First-principles data

[PBEsol on HSE06 geometries] baddeleyite-type HfO2, pair made of substitutional tin on the hafnium site and substitutional tungsten on the hafnium site, charge -1, spin 1/2, about C1 symmetry, nucleus: Hf with 7 O at 2.05 to 2.24 Å, 3.4 Å from the atom with the most spin (remark: this charge is never the stable one; may be spin-contaminated): spin density integrated over the atom's Voronoi cell = 0.006 electrons
[r²SCAN on HSE06 geometries] 4H-SiC (P63mc), Mg on Si's site next to Mg on Si's site, 4H polytype, charge -1, spin 3/2, on the hexagonal site of Si and the quasi-cubic site of Si, about C1 symmetry, nucleus: C with 2 Si at 1.80 Å and 2 Mg at 2.07 to 2.09 Å, with the most spin: spin density integrated over the atom's Voronoi cell = 0.636 electrons